DFT results

According to DFT-LDA, monoclinic (P21/c) Hf0.5Zr0.5O2 with Ga on 12.5% of the cation sites and compensating vacancies on 3.12% of the O sites (stress-free, one quasi-random Hf14Zr14Ga4O62 cell) (remark: not checked against measurements) has an average high-frequency dielectric constant ε<sub>∞</sub> of 4.99. At the DFT-LDA level, monoclinic (P21/c) HfO2 with Mn on 9.38% of the cation sites and compensating vacancies on 4.69% of the O sites (stress-free, one quasi-random Hf29Mn3O61 cell) (remark: not checked against measurements) shows an average high-frequency dielectric constant ε<sub>∞</sub> of 5.04.